Simulation summary

| formula | symmetry | case | theory | remark | result |
|---|---|---|---|---|---|
| Ba6Pt2Au | P-31m | La substituting for Ba, 1 in 18 | r2SCAN meta-GGA | - | cell parameter a 8.015 Å; c-axis lattice parameter 7.630 Å; mean distance between the dopant and its 3 nearest neighbours 2.894 Å; volume change per atom -1.151 % |
| YCo2Si2 | I4/mmm | - | r2SCAN meta-GGA | - | formation energy from the elements -0.8 eV/atom |
| Sc$_{8}$AsP$_{3}$Se$_{4}$ | #166 | - | SevenNet-0 (machine-learned potential) | - | formation energy from the elements -1.6 eV/atom |
| Hf$_{3}$Ti$_{7}$Ga$_{3}$Sb$_{3}$ | #189 | neutral Sb$_{i}$, periodic cell with 32 atoms | r2SCAN meta-GGA | - | maximum host-atom displacement Δr$_{max}$ 0.327 Å |
| (001)-oriented Sc$_{3}$GeS$_{2}$ surface | #71 | 11.2 Å thin film | PET-OMat-S (machine-learned potential) | - | E$_{surf}$ 1.0 J/m^2 |
| (11$\bar{2}$0)-oriented BeZn$_{3}$S$_{2}$Se$_{2}$ surface | #160 | 9.5 Å thin film | HSE06 hybrid DFT | - | theoretical smallest direct gap 3.416 eV |
| TiCrMnAl | #216 | - | DFT-LDA | - | N(E) within ~0.2 eV of E$_{F}$ 1.345 states/eV per atom; mean Fermi speed 1.731 10⁵ m/s; degree of spin polarisation around E$_{F}$ -30.11 %; highest spin moment of any atom 2.052 Bohr magnetons |
| VMoTaO$_{6}$ | #113 | - | DFT (PBEsol) | without LO-TO splitting | ω$_{max}$(Γ) 797 cm-1 |
| Gd$_{2}$CuS$_{2}$Te$_{2}$O$_{14}$ | #2 | neutral V$_{O}$ (site 1 of 7), periodic cell with 42 atoms | DD-RSH-CAM | doubtful | theoretical widest gap in the density of states around E$_{F}$ 6.462 eV |
| Ti$_{2}$WMoSe$_{8}$ | #44 | Cd$_{Ti}$, substitution level 1/4 | r2SCAN+D3(BJ) | - | cell parameter a 3.388 Å; b 26.02 Å; c-axis lattice parameter 5.870 Å; mean distance between the dopant and its 6 nearest neighbours 2.703 Å; volume change per atom 1.535 % |
| Zr$_{2}$InN | - | (11$\bar{2}$0)-cut slab, ~10 Å thick, indexed on the ordered crystal's axes, outermost In replaced by Bi | DFT (PBEsol) | - | work function 3.4 eV |
| Mg$_{2}$TaPt$_{3}$ | #123 | Cd$_{Mg}$, substitution level 1/8 | r2SCAN+SOC | - | N(E) within ~0.4 eV of E$_{F}$ 0.417 states/eV per atom |
| LaNi2Ga | R-3m | (11-20) surface, 12.4 Å film | HSE06 hybrid DFT | - | N(E) within ~0.2 eV of E$_{F}$ 0.514 states/eV per atom |
| V$_{2}$Au$_{3}$ | #129 | - | DFT (PBEsol) | not the ground state | cell parameter a 3.288 Å; c-axis lattice parameter 14.39 Å |
| Si$_{3}$Ge$_{2}$Sn | #1 | neutral V$_{Si}$ (site 4 of 6), periodic cell with 48 atoms | r2SCAN meta-GGA | doubtful: a label or description may not fit the structure that was computed | mean outward relaxation of the nearest neighbours around the defect -0.577 Å |
| tetragonal HoPd2Si2 | I4/mmm, no. 139 | - | SCAN+rVV10 | - | theoretical band gap 0.0 eV |